## ordered ScSb0.2As0.8 in Immm
PET-OMAD-S (machine-learned potential) results
ΔEf: -1.31 eV per atom

## TiMo3S6Te2 in P3m1
rVV10 results
ΔEf: -0.81 eV per atom

## SnPb4Ge5 in R3m
DFT-LDA results
ΔEf: 0.18 eV per atom

## Rb2Cs2HgP2 in R-3m
r2SCAN meta-GGA results
ΔEf: -0.46 eV per atom

## La2Cu2GeAl in P-6m2
GGA-PBEsol results
ΔEf: -0.45 eV per atom

## Pb2Sn2SeS2Te in Pmmm
r2SCAN meta-GGA results
ΔEf: -0.46 eV per atom

## half-Heusler ScPdSb
SevenNet-l3i5+D3(BJ) (machine-learned potential) results
ΔEf: -1.07 eV per atom

## Al8P5Sb3 in Pm
r2SCAN meta-GGA results
ΔEf: -0.50 eV per atom

## SrTa2SO5 in Cm
r2SCAN meta-GGA results
ΔEf: -2.94 eV per atom

## Cu2ZrCl6 in R3
HSE06+D3(BJ) results
ΔEf: -1.39 eV per atom

## Li2ZrP2 in P-3m1
GGA-PBEsol results
ΔEf: -0.97 eV per atom

## MgCd2Hg2Te5 in I-4m2
PET-MAD-S 1.6 (machine-learned potential) results
ΔEf: -0.54 eV per atom

## In2Ga5N4As3 in Cm
r²SCAN+SOC results
remark: doubtful: it includes the strain energy of another functional's geometry
ΔEf: -0.21 eV per atom

## Zn6TiO8 in Fm-3m
optPBE-vdW results
ΔEf: -1.79 eV per atom

## BaCuAl6 in P4/mmm
HSE06 hybrid DFT results
remark: doubtful: it includes the strain energy of another functional's geometry
ΔEf: -0.22 eV per atom

## Ga4PBi3 in R3m
HSE06 hybrid DFT results
remark: doubtful: it includes the strain energy of another functional's geometry
ΔEf: -0.06 eV per atom

## Sr2AgAuPd2Si4 in C222
GGA-PBEsol results
ΔEf: -0.62 eV per atom

## Ti2WMoC4 in P2/m
r²SCAN-L results
remark: doubtful: it includes the strain energy of another functional's geometry
ΔEf: -0.55 eV per atom

## HfWS2Te2 in P-6m2
r²SCAN+rVV10 results
ΔEf: -0.87 eV per atom

## MgHfAu4Zn2 in P4/mmm
r2SCAN meta-GGA results
ΔEf: -0.42 eV per atom

## Hf2Ti4CN3 in C2
GGA-PBEsol results
ΔEf: -1.49 eV per atom

## Cd3HgS3Se in Amm2
GGA-PBEsol results
ΔEf: -0.51 eV per atom

## InGa3PBi3 in P3m1
DFT-LDA results
remark: doubtful: it includes the strain energy of another functional's geometry
ΔEf: 0.06 eV per atom

## Be5Cu in F-43m
GGA-PBEsol results
ΔEf: -0.07 eV per atom

## Mo2RuNi in I4/mmm
GGA-PBEsol results
ΔEf: -0.02 eV per atom

## Ga3B4As7 in R3m
r2SCAN meta-GGA results
ΔEf: -0.05 eV per atom

## Cs2TeCl4IBr in I4mm
GGA-PBEsol results
ΔEf: -1.31 eV per atom

## Au4CuIn in C2/m
DFT-LDA results
ΔEf: -0.07 eV per atom

## Ga2S2Se in Imm2
GGA-PBEsol results
ΔEf: -0.64 eV per atom

## YSH in P-6m2
r2SCAN meta-GGA results
ΔEf: -1.80 eV per atom

## HfSnSe2Te2 in Pm
rVV10 results
ΔEf: -0.58 eV per atom

## cesium dichlorobromide in R-3m
GGA-PBEsol results
ΔEf: -1.21 eV per atom